r²SCAN on r²SCAN+rVV10 geometries gives a C atom (in a molecule with no bond to the surface; bonded to 3 H and C) of intact adsorbed Pt(MeCp)Me3 on hydroxylated α-Al2O3(0001), with 15.3 bridging OH per nm² (coverage 0.73 per nm²) a Bader atomic charge q(C) in the electronic ground state of 0.05 e, a Bader atomic charge q(C) in the core-hole final state, hole charge counted of -1.13 e and an increase in the adsorbate's Bader electron population with the core hole (an overestimate of the charge transfer) of 0.05.

r²SCAN on r²SCAN+rVV10 geometries gives a C atom (bonded to 3 H and N; one of 3 alike) of intact adsorbed AlH3(NMe3) on bare Cu(111) (coverage 1.14 per nm²) (remark: at best metastable, as a reacted form is lower) a Bader atomic charge q(C) in the electronic ground state of 0.29 e and a spread of initial-state C 1s binding-energy shifts over like sites (maximum minus minimum) of 0.24 eV.